r2SCAN ΔSCF on r2SCAN+rVV10 geometries predicts that a surface Ga atom (bonded to 5 O, and to O of the adsorbate; 1.8 Å below the adsorbate-free surface's top heavy atom) beside the adsorbed product of the step O-GaMe2* + H2O → O-GaMe(OH)* + CH4 (earlier: GaMe3 binds at O-H and loses Me as CH4) on hydroxylated β-Ga2O3(010), with 5.8 terminal OH and 5.8 bridging OH per nm² (coverage 0.73 per nm²) (remark: its lab check passed, but had no case like this; its calibration, in a metal, may not carry over; the product may have lower forms) has an E_B(Ga 2p3/2) (adsorbate-free surface E_vac = 0, calibrated to one experimental line) of 1122.29 eV.